Calculated properties

According to GGA-PBEsol, the (110) surface plane of tetragonal Ir2Co3 intermetallic in I4/mmm (3.7 Å thick) has a mean distance to the nearest neighbour of 2.355 Å, a distance between the film's outermost nuclei of 1.724 Å and a shortest distance between two atoms of 2.293 Å.
According to r2SCAN+D3(BJ), a sheet of TaSn2S6 in C2/m (2 layers) has a mean distance to the nearest neighbour of 2.498 Å, a height between the outermost atoms of 8.935 Å and a mean spacing of the layers of 5.886 Å.
At the r²SCAN level, the (001) surface plane of monoclinic Pd5Se2 (palladium selenide) in C2/c (8.2 Å thick) shows a mean distance to the nearest neighbour of 2.441 Å, a distance between the film's outermost nuclei of 7.151 Å and a shortest distance between two atoms of 2.379 Å.
At the r²SCAN level, the (10-10) surface plane of wurtzite BP in P63mc (8.3 Å thick) shows a mean distance to the nearest neighbour of 1.901 Å, a distance between the film's outermost nuclei of 6.465 Å and a shortest distance between two atoms of 1.825 Å.
According to r²SCAN, the (001) surface of Pt2Au2Cu3 in P-1 (12.3 Å film) has a mean distance to the nearest neighbour of 2.561 Å, a distance between the film's outermost nuclei of 11.12 Å and a shortest distance between two atoms of 2.486 Å.
According to r²SCAN, the (001) surface plane of monoclinic HfTa2Nb2C5 (hafnium tantalum niobium carbide) in C2/m (10.0 Å thick) has a mean distance to the nearest neighbour of 2.107 Å, a distance between the film's outermost nuclei of 9.095 Å and a shortest distance between two atoms of 1.980 Å.
According to r²SCAN, the (100) surface plane of tetragonal PtLaBN in P4/nmm (3.8 Å thick) has a mean distance to the nearest neighbour of 1.856 Å, a distance between the film's outermost nuclei of 1.851 Å and a shortest distance between two atoms of 1.443 Å.
At the GGA-PBEsol level, the (110) surface plane of orthorhombic Bi4S3Se3 in Pmc21 (7.8 Å thick) shows a mean distance to the nearest neighbour of 2.645 Å, a distance between the film's outermost nuclei of 6.941 Å and a shortest distance between two atoms of 2.503 Å.